DFT results

Compound; System; Method; Remark; ¹⁷O isotropic hyperfine coupling constant [MHz]; ¹⁷O dipolar hyperfine coupling T (A∥ = a_iso + 2T) [MHz]; ¹⁷O quadrupole coupling constant [MHz]; net unpaired spin inside the atomic Voronoi polyhedron [electrons]
corundum (Al2O3); magnesium–magnesium defect pair (Mg_Al–Mg_Al), charge +1, spin 3/2, about C1 symmetry, nucleus: O with 4 Al at 1.87 to 2.14 Å, 2.46 Å from the atom with the most spin; PBEsol on HSE06 geometries; the ground state is unsure; -5.28; -10.3; -1.65; 0.226